Simulation summary

| formula | space group | functional | result |
|---|---|---|---|
| AlAsBN | Amm2, #38 | HSE06+D3(BJ) | theoretical band gap 2.24 eV |
| F₆LiRbZn | P312, #149 | vdW-DF-C09 | V/N 15.4 A^3/atom |